| crystal | symmetry | case | functional | remark | result |
|---|---|---|---|---|---|
| orthorhombic K3AuI2 | Immm | - | r2SCAN+rVV10 | - | gold electric field gradient (V_zz) 1.31 ×10²¹ V/m²; η_Q(Au) 0.05; Au quadrupolar coupling magnitude 17.3 MHz; highest NQR transition frequency for Au 8.66 MHz |
| trigonal RbSrVCl6 | P312 | - | r2SCAN + SOC | - | MAE/V -0.094 MJ/m³; MCA energy -0.17 meV per magnetic atom |
| orthorhombic La2Rh3Au4 | Fmmm | - | r2SCAN meta-GGA | - | Au quadrupolar coupling magnitude 278 MHz; highest NQR transition frequency for Au 149 MHz |
| La2Ag3AuZn4 | P-4m2 | - | r2SCAN meta-GGA | - | gold electric field gradient (V_zz) 8.65 ×10²¹ V/m²; η_Q(Au) 0.00 |
| monoclinic GaAl2P3 | Cc | Ga vacancy (V_Ga), at the chemical potential limit most favorable to the defect | r2SCAN with HSE06 band edges | further charges may be stable | defect formation energy ΔH_D,q (q = +3, E_F = E_V) 1.53 eV; defect formation energy ΔH_D,q (q = +2, E_F = E_V) 2.11 eV; defect formation energy ΔH_D,q (q = +1, E_F = E_V) 2.62 eV |
| orthorhombic La3ScAu2 | Ibam | - | r2SCAN meta-GGA | - | gold electric field gradient (V_zz) -11.3 ×10²¹ V/m²; η_Q(Au) 0.32; Au quadrupolar coupling magnitude 149 MHz; highest NQR transition frequency for Au 75.8 MHz |
| Ti3InN(100) [Pm-3m]/KMgH3(100) [Pm-3m] interface | - | - | r2SCAN+rVV10 with HSE06 band edges | this method failed a lab check: a barrier's change between two metals on one substrate | Schottky barrier Φ_n 0.01 eV; Schottky barrier Φ_p 3.61 eV |
| hexagonal yttrium fluoride | P63/m | Ti-for-Y substitution (Ti_Y), at the chemical potential limit most favorable to the defect | r2SCAN with HSE06 band edges | further charges may be stable | defect formation energy ΔH_D,q (q = 0, E_F = E_V) 1.21 eV |
| monoclinic NiP2 | C2/c | holes | HSE06 + SOC | - | absolute Seebeck coefficient S(T = 900 K) at doping level N = 1e+18 cm⁻³ 658 uV/K; absolute Seebeck coefficient S(T = 900 K) at doping level N = 1e+19 cm⁻³ 500 uV/K; absolute Seebeck coefficient S(T = 900 K) at doping level N = 1e+20 cm⁻³ 311 uV/K; absolute Seebeck coefficient S(T = 900 K) at doping level N = 1e+21 cm⁻³ 161 uV/K |
| Y2IrAl4Ge2 | I4/mmm | - | r2SCAN meta-GGA | - | iridium electric field gradient (V_zz) 13.6 ×10²¹ V/m²; η_Q(Ir) 0.00; Ir quadrupolar coupling magnitude 269 MHz; highest NQR transition frequency for Ir 134 MHz |
| tetragonal Hf5MoFe4 | P4/mmm | - | r2SCAN + SOC | - | local orbital moment on Mo for spin quantisation along the c axis 0.002 μ_B; m_L(Mo) with spins along the a direction 0.005 μ_B |
| NbGe2 on top of H-terminated diamond(001) | - | - | r2SCAN meta-GGA | - | interfacial energy σ 1.59 J/m2 |
| tetragonal LaTeCl | P4/nmm | holes in the valence band | HSE06 + SOC | - | absolute Seebeck coefficient S(T = 300 K) at doping level N = 1e+18 cm⁻³ 454 uV/K; absolute Seebeck coefficient S(T = 300 K) at doping level N = 1e+19 cm⁻³ 268 uV/K; absolute Seebeck coefficient S(T = 300 K) at doping level N = 1e+20 cm⁻³ 120 uV/K; absolute Seebeck coefficient S(T = 300 K) at doping level N = 1e+21 cm⁻³ 26 uV/K |
| orthorhombic Cr3(PO4)4 | Cccm | - | HSE06 hybrid DFT | - | calculated E_gap 0.60 eV |
| tetragonal KGa3 | I-4m2 | - | r2SCAN meta-GGA | - | per-axis rms displacement of K atoms from equilibrium at 0 K 0.069 angstrom; per-axis rms displacement of Ga atoms from equilibrium at 0 K 0.047 angstrom |
| rhombohedral silicon oxide phosphate | R-3 | Mn-for-Si substitution (Mn_Si), 6c position, (x, y, z) = (0, 0, 0.43), growth chemical potentials minimizing the defect's E_form | r2SCAN with HSE06 band edges | further charges may be stable | defect formation energy ΔH_D,q (q = +1, E_F = E_V) 0.90 eV |